First-principles data

[DFT (r2SCAN)] RhAgCu2 in Pmm2: energy of formation = 0.19 eV per atom